[HSE06 hybrid DFT] Y3In5 (Cmcm), after r2SCAN structural relaxation, unit cell with b < a < c: ballistic conductance per unit area across the (111) plane = 0.304 ×10¹⁵ S/m²
[LAK] LaNi (Cmcm), r²SCAN meta-GGA geometry, axes labelled b, c, a from longest to shortest: ballistic conductance per unit area across the (111) plane = 0.705 ×10¹⁵ S/m²
[r2SCAN+SOC] L10 PtZn (P4/mmm) (remark: not checked against measurements): ballistic conductance per unit area across the (001) plane = 0.816 ×10¹⁵ S/m², ballistic conductance per unit area across the (100) plane = 0.639 ×10¹⁵ S/m², ballistic conductance per unit area across the (110) plane = 0.583 ×10¹⁵ S/m², ballistic conductance per unit area across the (101) plane = 0.692 ×10¹⁵ S/m², ballistic conductance per unit area across the (111) plane = 0.650 ×10¹⁵ S/m², orientation-averaged ballistic conductance per unit area = 0.676 ×10¹⁵ S/m²
[HSE06 hybrid DFT] shandite-type Rh3Tl2S2, r2SCAN-optimized geometry: ballistic conductance per unit area across the (0001) plane = 0.370 ×10¹⁵ S/m², ballistic conductance per unit area across the (10-10) plane = 0.370 ×10¹⁵ S/m², ballistic conductance per unit area across the (11-20) plane = 0.369 ×10¹⁵ S/m², ballistic conductance per unit area across the (10-11) plane = 0.373 ×10¹⁵ S/m²